First-principles data

r2SCAN+rVV10 run on amorphous Sn79Al7In7Zn7 oxide (remark: a learned potential made the glass) finished: mean Z*_Al = 2.93 e, mean Z*_In = 3.38 e, mean Z*_O = -2.06 e, mean Z*_Sn = 4.09 e, mean Z*_Zn = 2.31 e
r2SCAN run on amorphous O₀.₆La₀.₄, Na substituting for La, site-averaged, E_F at the VBM, referenced to bcc Na and dhcp La (remark: the same calculation in HSE06 failed its lab check; a learned potential made the glass) finished: ΔH_f of the defect, charge state 0 = 6.89 eV, ΔH_f of the defect, charge state -1 = 7.87 eV, ΔH_f of the defect, charge state -2 = 8.21 eV